Computed values

crystal & space group & case & functional & remark & principal ⁹¹Zr hyperfine value (smallest in size) [MHz] & principal ⁹¹Zr hyperfine value (middle in size) [MHz] & principal ⁹¹Zr hyperfine value (largest in size) [MHz] \\
\hline
monoclinic ZrO2 & P21/c & Nb on Zr's site next to a vacancy of O, charge -1, spin 1, on the O site with 4 Zr at a mean 2.21 Å, about C1 symmetry, nucleus: Zr with 6 O at 2.08 to 2.20 Å, 3.31 Å from the atom with the most spin & HSE & hardly checked against measurements for such a metal; the isotropic part is numerically unsure by about 3 MHz; the isotropic part lacks core polarization & 6.14 & 8.75 & 11.8 \\
AlN & - & nearest-neighbor Zr(Al)–Sc(Al) pair, charge 0, spin 1/2, about C1 symmetry, nucleus: Zr with 4 N at 2.04 to 2.12 Å, part of the defect and with the most spin & HSE & hardly checked against measurements for such a metal; much of the isotropic part may be the PAW potential's error; the isotropic part is numerically unsure by about 3 MHz; the orbital term is left out, and may be large; the isotropic part lacks core polarization & -3.44 & -17.7 & -89.8 \\
hexagonal La2O3 & P-3m1 & Zr on La's site next to a vacancy of O, charge 0, spin 1/2, on the O site with 4 La at a mean 2.39 Å, about Cs symmetry, nucleus: Zr with 4 O at 2.06 to 2.24 Å, part of the defect and with the most spin & HSE & hardly checked against measurements for such a metal; this charge is never the stable one; the isotropic part is numerically unsure by about 3 MHz; the isotropic part lacks core polarization & 57.0 & 68.6 & 71.7 \\